Al substituting for Ru at the Σ9 (221)[1-10] symmetric tilt grain boundary in CsCl-type RuAl, one antisite atom per 0.80 nm²; r2SCAN (remark: not checked against measurements); minimum segregation energy over all sites, relative to a substitutional site in bulk RuAl (negative if bound): -0.83 eV